crystal, symmetry, theory, result
In2MgSbP, P6_3mc, MACE-MPA-0 (machine-learned potential), elastic constant C44 13.86 GPa; Poisson's ratio (Hill average) 0.352; longitudinal speed of sound in a polycrystal 3.559 km/s; transverse speed of sound in a polycrystal 1.703 km/s; elastic Debye temperature 190.3 K
ordered Mo0.5W0.5Te2, P-6m2, TPSS, computed smallest direct gap 0.943 eV
Sc2BiLaO6, P-3m1, r2SCAN meta-GGA, mean electron effective mass 0.54 electron masses
ZnPbSSe, P3m1, LAK, computed smallest direct gap 2.018 eV